Computed values

## amorphous In-Ga-Zn oxide (In:Ga:Zn = 3:1:1), Ga atom (with a share of the trapped electrons; neighbours O at 1.86, 1.89 and 1.94 Å; nearest metal In at 2.71 Å; 1.7 Å from the defect) at an O vacancy (charge 0; the missing O was bonded to 3 In and 1 Ga; nearest metals In at 1.7 Å, Ga at 1.7 Å, In at 2.6 Å, In at 2.8 Å and In at 3.5 Å)
r²SCAN ΔSCF results
remark: not checked against measurements; a learned potential made the glass
Ga 2p core-level shift (CLS) from the mean Ga binding energy in the pristine film: -0.46 eV

## disilicon dinitride oxide (space group Cmc2_1), V_N center, charge 0, spin 1/2, about C1 symmetry, nucleus: Si with 1 O at 1.63 Å and 2 N at 1.72 to 1.75 Å, 3.22 Å from the atom with the most spin
HSE06 results
remark: a lower, rearranged state exists; the state is in doubt
local spin population from Voronoi analysis: 0.172 electrons
s contribution to the site's PAW-sphere spin magnetisation: 0.038 electrons
p-orbital spin population in the atom's PAW sphere: 0.056 electrons
integrated d spin density inside the atomic PAW sphere: 0.009 electrons

## amorphous SiBCN with 8% H (modelled as Si28B24N54C8H10), one triplet O2 molecule, at one cell's bottleneck, in a ring of 7 Si, 4 B and 11 N atoms, centred 1.86 Å from the nearest atom of the undisturbed glass, closest contact O to H 2.14 Å
r²SCAN+rVV10 results
remark: the glass is a bond-switching model; the search can miss sites where the gas takes an electron or reacts; for the intact gas, which may also react with the glass
length of the jump through the saddle point: 6.3 Å
maximum net host-atom displacement Δr_max for the jump: 0.1 Å
single-hop migration barrier from the shallower site (coarser settings): 1.09 eV
Em of that single hop from its lower-energy site (coarser settings): 1.09 eV

## Er-substituted polar orthorhombic ZrO2 with Er on 6.25% of cation sites and 1.56% of the O sites vacant to compensate it, stress-free, one quasi-random Zr30Er2O63 cell
r²SCAN+rVV10 results
average dynamical charge of Er, Born (transverse): 3.94 e
average dynamical charge of Zr, Born (transverse): 5.34 e
average dynamical charge of O, Born (transverse): -2.67 e

## β-Si3N4(0001) surface with 6.0 NH2 and 6.0 NH groups per nm², N atom (in H7HfIN3Si; bonded to H, Si and Hf) of the adsorbed product of the step Hf-N-H* + SiH2I2 → Hf-N-SiH2I* + HI (earlier: HfCl4 binds at N-H and loses Cl as HCl, then NH3 replaces the grafted group's Cl with NH2, releasing HCl (three times)), coverage 0.67 per nm²
r²SCAN ΔSCF on r²SCAN+rVV10 geometries results
remark: its lab check passed, but had no case like this; the product may have lower forms
N 1s binding energy (referenced to the vacuum level of the adsorbate-free surface, calibrated to one measured line): 400.87 eV
nitrogen 1s core-electron binding energy shift (ΔCEBE) from the same level in the substrate: 0.45 eV
initial-state term of ΔEB(N 1s) relative to the substrate line: 0.19 eV
core-hole screening contribution to the N 1s BE shift relative to the substrate signal: 0.26 eV

## the (21-31) twin boundary in WC-type WC
r2SCAN results
remark: not checked against measurements
work of separation: 4.94 J m-2

## bare Mo(110) surface, O atom (in C5MoO5; bonded to C, and to Mo of the surface) of the adsorbed product of the step Mo(CO)6 → Mo(CO)5* + CO*, coverage 0.89 per nm²
RPBE ΔSCF on r²SCAN+rVV10 geometries results
remark: not checked against measurements; the product may have lower forms
O 1s XPS chemical shift (work function of the adsorbate-free surface added) from O bound to C in gas-phase molybdenum hexacarbonyl: -4.33 eV

## carbon (space group Fd-3m), O_C–Mg_C, charge -1, Cs symmetry, atom: the defect's O, with 2 C and 1 Mg as neighbours
HSE06 at r²SCAN's lattice results
ωE (stiffest axis, all other atoms clamped): 895 cm⁻¹

## reaction between surface-bound NH3 and one iodine adatom that leaves NH2 and HI adsorbed on the Si-terminated (10-11) face of hexagonal MoSi2
RPBE//rev-vdW-DF2 results
remark: not checked against measurements; the surface itself rearranges
energy change of the surface reaction, each species adsorbed on its own: 0.86 eV

## hydrogenated amorphous carbon (a-C:H) with 36% H (modelled as C96H54), one NO molecule, at one cell's lowest site, centred 1.66 Å from the nearest atom of the undisturbed glass, closest contact O to H 1.96 Å
PBE0-D3(BJ) on r²SCAN+rVV10 geometries results
remark: not checked against measurements; the glass is a bond-switching model; the search can miss sites where the gas takes an electron or reacts
insertion energy (from the gas phase, negative when bound): 0.18 eV

## MgO (space group Fm-3m), in tension along [111], other stresses relaxed
r2SCAN results
remark: past the first instability in r2SCAN
shortest interatomic distance d(Mg–O) at the highest stress for pairs that were neighbours before straining: 2.47 Å
longest Mg-O distance at maximum stress among pairs that are neighbours in the undeformed lattice: 2.47 Å

## lone ruthenium atom on a free-standing one-layer 1T-HfS2 membrane with one missing S atom in the top face
RPBE on r²SCAN+rVV10 geometries results
remark: the same calculation in r2SCAN+rVV10 missed its lab check; may not be converged
Eb at the lowest-energy site, relative to the free atom (positive = bound): 4.75 eV
transition-state energy relative to the isolated atom, for passage through the sheet: -2.67 eV
relative energy of the deepest site (zero: adatom on pristine sheet): -0.78 eV
transition-state energy of through-layer migration, adatom on the pristine layer as reference: 1.30 eV